Computed values

formula & symmetry & method & incompressibility [GPa] \\
\hline
MgBi$_2$Te$_4$ & R$\bar{3}$m & rVV10 & 35 \\
Ga$_6$P$_5$As & C2 & r2SCAN meta-GGA & 85 \\